Calculated properties

| formula | symmetry | system | experiment | functional | remark | calculated band gap [eV] |
|---|---|---|---|---|---|---|
| Cd7Se6Te | R3m | - | - | B1WC | - | 0.77 |
| S3Se3TiZr2 | P3m1 | - | - | r²SCAN+rVV10 | - | 0.47 |
| lithium aluminum iridium oxide Li2AlIrO4 | P2/m | -2% biaxial strain in the (100) plane | - | DFT-HSE06 | - | 3.17 |
| Zr2Ta3Al | Cmmm | - | - | AM05 | - | 0.00 |
| strontium iridium fluoride SrIrF6 | R-3 | - | - | DFT-HSE06 | doubtful | 2.09 |
| GeN2Zn | R3m | - | GeN2Zn (Pna21): band gap 3.4 eV (photoluminescence) | MS2 | - | 0.00 |
| Zr-Zn-In compound Zr3ZnIn2 | P4/mmm | - | - | DFT-PBEsol | - | 0.00 |
| NbS3SeSn | P3m1 | - | - | PBEsol+DMFT | - | 0.00 |